First-principles data

HSEsol run on (100) HfNb₂IrO₈ surface in Cmmm, 10.2 Å film finished: density of states within about 0.2 eV of the Fermi level = 0.307 states/eV per atom
rVV10 run on Hf₂TiSe₂Te₄ in C2/m, nanosheet, 2 layers finished: density of states within about 0.2 eV of the Fermi level = 0.289 states/eV per atom
DFT (r2SCAN) run on Cs₂OsCl₆ in Fm3̄m finished: density of states within about 0.2 eV of the Fermi level = 0.765 states/eV per atom, spin polarisation near the Fermi level = -100 %, largest spin moment on one atom = 1.528 μB
DFT-LDA run on (100) Sc₄Ge₂O surface in I4/mmm, 6.2 Å film finished: density of states within about 0.2 eV of the Fermi level = 1.213 states/eV per atom
DFT (r2SCAN) run on (010) Sc₄NS surface in C2/m, 8.4 Å film finished: density of states within about 0.2 eV of the Fermi level = 0.914 states/eV per atom
HSEsol run on BaPt2As2 in I4/mmm, (100) surface, 4.5 Å film finished: density of states within about 0.2 eV of the Fermi level = 0.730 states/eV per atom
hybrid DFT (HSE06) run on (101̄1) Sc₄Co₂Cu surface in R3̄m, 11.2 Å film finished: density of states within about 0.2 eV of the Fermi level = 0.582 states/eV per atom
r²SCAN+SOC run on (001) ZrAg₄ surface in Immm, 14.5 Å film finished: density of states within about 0.2 eV of the Fermi level = 0.444 states/eV per atom